{"formula": "MoRu", "sg": "P-6m2, No. 187", "case": "-2% uniaxial strain along [11-20]", "xc": "MACE-MPA-0 (machine-learned potential)", "energy relative to the unstrained cell [meV/atom]": 4.667, "uniaxial stress, positive in tension [GPa]": -5.132}
{"formula": "Au2Cu", "sg": "P-3m1, No. 164", "case": "+0.75% biaxial strain in the (0001) plane", "xc": "SevenNet-l3i5 (machine-learned potential)", "energy relative to the unstrained cell [meV/atom]": 0.762, "mean in-plane stress, positive in tension [GPa]": 1.006}
{"formula": "MgCdTe2", "sg": "P3m1", "case": "+1.5% uniaxial strain along [11-20]", "xc": "DFT-LDA", "energy relative to the unstrained cell [meV/atom]": 0.807, "uniaxial stress, positive in tension [GPa]": 0.545}
{"formula": "RbLaAsCl", "sg": "R3m, No. 160", "case": "+0.5% biaxial strain in the (0001) plane", "xc": "SevenNet-0 (machine-learned potential)", "energy relative to the unstrained cell [meV/atom]": 0.371, "mean in-plane stress, positive in tension [GPa]": 0.343}
{"formula": "ordered In0.25Ga0.5Al0.25P", "sg": "Amm2, No. 38", "case": "-1% biaxial strain in the (100) plane", "xc": "DFT (PBEsol)", "energy relative to the unstrained cell [meV/atom]": 2.330, "mean in-plane stress, positive in tension [GPa]": -1.674}
{"formula": "Pt3NiAl4", "sg": "R3, No. 146", "case": "+2.4% biaxial strain in the (0001) plane, other dimensions held", "xc": "MACE-MPA-0 (machine-learned potential)", "energy relative to the unstrained cell [meV/atom]": 19.48, "mean in-plane stress, positive in tension [GPa]": 8.525}
{"formula": "Co5Pt2Cu", "sg": "P3m1, No. 156", "case": "+1.5% biaxial strain in the (0001) plane", "xc": "DFT (PBEsol)", "remark": "doubtful", "energy relative to the unstrained cell [meV/atom]": 7.895}
{"formula": "rock-salt ZnO", "case": "+4.5% biaxial strain in the (001) plane", "xc": "DFT (PBE)", "energy relative to the unstrained cell [meV/atom]": 17.91, "mean in-plane stress, positive in tension [GPa]": 5.667}